Simulation summary

Within HSE, Mg$_{2}$PbGeP$_{4}$ (space group I$\bar{4}$, tetragonal) is found to have a calculated smallest direct gap of 1.758 eV and a hole mass (harmonic mean over directions) of 0.382 m_e.
Within HSE, MgZn$_{3}$Se$_{2}$Te$_{2}$ (space group Pm, monoclinic) is found to have a calculated smallest direct gap of 1.845 eV.